Task: estimate the HSE06 result for a Nb substitutional on Ga (Nb<sub>Ga</sub>) in β-Ga<sub>2</sub>O<sub>3</sub> (charge +1, spin 1/2, on the Ga site with 6 O at a mean 2.00 Å, about Cs symmetry, nucleus: Ga with 6 O at 1.92 to 2.08 Å, 3.12 Å from the atom with the most spin, mean of 2 alike) (remark: the isotropic part lacks core polarization).
Answer: isotropic ⁶⁹Ga hyperfine coupling a 199 MHz and axial ⁶⁹Ga hyperfine coupling b (A∥ = a + 2b) 2.43 MHz

Q: What does PBEsol on HSE06 geometries give for In on Ga's site next to a vacancy of N in wurtzite GaN (P63mc) (charge 0, spin 1/2, about Cs symmetry, nucleus: Ga with 3 N at 1.95 Å, with the most spin) (remark: the isotropic part lacks core polarization)?
A: The isotropic ⁶⁹Ga hyperfine coupling a is 1076 MHz and the axial ⁶⁹Ga hyperfine coupling b (A∥ = a + 2b) is 46.4 MHz.

Task: estimate the DD-PBE0 on HSE06 geometries result for Si on Ga's site next to a vacancy of P in zinc-blende GaP (F-43m) (charge -1, spin 1/2, about C1 symmetry, nucleus: Ga with 3 P at 2.39 to 2.41 Å, with the most spin) (remark: a lower, rearranged state exists; the isotropic part lacks core polarization).
Answer: isotropic ⁶⁹Ga hyperfine coupling a 2179 MHz and axial ⁶⁹Ga hyperfine coupling b (A∥ = a + 2b) 66.3 MHz

Task: estimate the r²SCAN on HSE06 geometries result for a Ti substitutional on Ga (Ti<sub>Ga</sub>) in ZB GaAs (charge 0, spin 1/2, about D2d symmetry, nucleus: Ga with 4 As at 2.45 to 2.46 Å, 4.04 Å from the atom with the most spin, mean of 8 alike) (remark: the isotropic part lacks core polarization; in a test radical the isotropic part was over 25% off the all-electron value).
Answer: isotropic ⁶⁹Ga hyperfine coupling a 76.4 MHz and axial ⁶⁹Ga hyperfine coupling b (A∥ = a + 2b) 2.06 MHz

Task: estimate the PBEsol on HSE06 geometries result for a H interstitial adjacent to a Ga substitutional on Al (H<sub>i</sub>–Ga<sub>Al</sub>) in alpha-Al<sub>2</sub>O<sub>3</sub> (charge 0, spin 1/2, about C3 symmetry, nucleus: Ga with 1 H at 1.86 Å and 6 O at 1.93 to 2.05 Å, part of the defect, 1.86 Å from the atom with the most spin) (remark: this charge is never the stable one; the isotropic part lacks core polarization).
Answer: isotropic ⁶⁹Ga hyperfine coupling a -45.5 MHz and axial ⁶⁹Ga hyperfine coupling b (A∥ = a + 2b) 13.4 MHz